Computed values

Compound & Space group & Method & Enthalpy of formation [eV/atom] \\
\hline
triclinic NaYbP₂S₆ & P1̄ & SCAN & -0.97 \\